According to LDA on r2SCAN+rVV10 geometries, an m-Hf0.5Zr0.5O2 (-111) slab in vacuum (P21/c, 5 cation layers) (5 H2O adsorbed on each side of the slab per 44 Å² cell, alternating Hf and Zr cation planes) (remark: not checked against measurements; some molecules are loosely bound and turn easily; sensitive to the arrangement of H) has a magnitude of the difference between its faces' vacuum levels of 0.11 eV. At the PBEsol on r2SCAN+rVV10 geometries level, an m-ZrO2 (011) slab in vacuum (P21/c, 8 cation layers) (after replacement of 3 O with 3 NH per 38 Å² on each of the two surfaces) (remark: not checked against measurements; sensitive to the arrangement of H) shows a magnitude of the difference between its faces' vacuum levels of 0.00 eV. According to r2SCAN+rVV10, an unsupported (110) nanosheet comprising 6 cationic layers of t-HfO2 (P42/nmc) (indexed with a = 3.6 Å, b = 3.6 Å, c = 5.2 Å, coverage of 2 NH3 per 26 Å² on each surface) (remark: not checked against measurements; the film left that phase as it relaxed, and what it became depends on the search; the phase may yet survive in DFT; sensitive to the arrangement of H) has a magnitude of the difference between its faces' vacuum levels of 0.00 eV. According to r2SCAN+rVV10, free-standing α-Al2O3 in the corundum structure (R-3c, (0001) slab, thickness = 8 cation layers) (indexing cell 4.8 Å × 4.8 Å × 13.0 Å, O-to-NH substitution density of 1 per 20 Å² per side) (remark: not checked against measurements; sensitive to the arrangement of H) has a magnitude of the difference between its faces' vacuum levels of 0.01 eV and a change in ionisation energy from the bare film (from the bulk band edge, mean of both faces) of -0.40 eV.